Crystal  Symmetry  Method  MgMoO$_{4}$–CaMoO$_{4}$ mixing energy (P2/c endmembers as reference) [meV/atom]
Ca$_{3}$MgMo$_{4}$O$_{16}$  C2  r2SCAN  39.98